HfNbN2 (P-6m2), periodic 3/3 multilayer by hybrid DFT (HSE06) → computed bandgap energy 0.00 eV